First-principles data

Task: estimate the transition-state theory on rev-vdW-DF2//r2SCAN+rVV10 result for the reaction Ge-H* + SiH2Cl2 → Ge-Cl* + SiH3Cl on H/Si0.5Ge0.5(100)-(2×1) (two H per dimer, one on each atom) (1.22 nm² periodic slab, gas held at 10 Pa) (remark: this method missed its lab check on sticking probabilities; one random arrangement of the alloy).
Answer: log10 of the net rate per site in s⁻¹, ignoring competing reactions (150 °C) -10.9, log10 of the net rate per site in s⁻¹, ignoring competing reactions (250 °C) -8.7, log10 of the net rate per site in s⁻¹, ignoring competing reactions (350 °C) -7.1 and log10 of the net rate per site in s⁻¹, ignoring competing reactions (450 °C) -6.0

Q: What does PBEsol on r2SCAN+rVV10 geometries give for a free-standing (111) film of 5 cation layers cut from polar orthorhombic (Pca21) HfO2 (polar axis c, with 1 HCl taken up on each face per 45 Å² cell) (remark: not checked against measurements; sensitive to the arrangement of H)?
A: The vacuum level at the polarization's positive face minus that at its negative face is -2.13 eV.

Q: What does ωB97M-V//ωB97X-D3(BJ) give for gaseous GaH(NMe2)2 (name: bis(dimethylamido)hydridogallium)?
A: The vertical ionization energy is 7.78 eV.

Q: What does transition-state theory on optB88-vdW//r2SCAN+rVV10 give for trimethylaluminium adsorbed on a full inhibitor layer of (dimethylamino)trimethylsilane (bound by SiMe3(NMe2) + H* → SiC3H9* + C2H7N; 2.7 per nm²) on a-Al2O3 with an OH site density of 7.2 sites/nm² (1.11 nm² periodic slab, gas held at 10 Pa) (remark: not checked against measurements; one patch of a glass that a learned potential made; the slab has a lower form; with estimated vibrations)?
A: The log10 of the equilibrium fractional coverage by the intact molecule, ignoring reactions (250 °C) is -6.9.

Task: estimate the r2SCAN+rVV10//PBE0-D3(BJ) result for the gas-phase reaction N(CH3)3 → CH3N(CH2)CH3 + H (remark: not checked against measurements).
Answer: reaction enthalpy at 298 K 366.0 kJ/mol

Q: What does r2SCAN+rVV10 give for the reaction HfCp(NMe2)3 → C11H22HfN3* + H* (by C-H scission; HfCp(NMe2)3 = (cyclopentadienyl)tris(dimethylamido)hafnium) at a full inhibitor layer of benzaldehyde (bound by benzaldehyde → C7H5O* + ½ H2; 2.0 per nm²) on clean (110) facet of W (1.48 nm² of surface per supercell) (remark: not checked against measurements; an unconfirmed saddle)?
A: The transition-state energy (relative to the separated reactants) is -0.07 eV, the activation barrier (from the adsorbed state) is 0.92 eV and the shift of the transition-state energy by the inhibitor (inhibited less uninhibited surface, each at its best site) is 3.14 eV.

Task: estimate the ωB97M-V/SMD//B3LYP-D4 result for Si(OH)2F–CH3 + F⁻(aq) (Si–C cleavage, low-k OSG cluster model) (3 extra explicit H2O, [etchant] = 1 M, associative pathway) (remark: this method missed its lab check).
Answer: gas-phase electronic part of the Gibbs energy barrier at 25 °C 29.5 kJ/mol, continuum solvation part of the Gibbs energy barrier at 25 °C 75.5 kJ/mol, zero-point part of the Gibbs energy barrier at 25 °C 5.0 kJ/mol, thermal enthalpy part of the Gibbs energy barrier at 25 °C -7.2 kJ/mol and entropic (-TΔS) part of the Gibbs energy barrier at 25 °C 69.7 kJ/mol

Task: estimate the BEEF-vdW on rescaled rev-vdW-DF2 geometries result for near-surface N out-diffusion in Ir(111) (5.2 nitrogen adatoms per square nanometer (3 per cell), all left on the surface but the most weakly bound, which reaches its best buried site no deeper than 2.15 Å from its best site 2.15 to 4.3 Å down) (remark: not checked against measurements).
Answer: overall barrier (without zero-point energy) 1.94 eV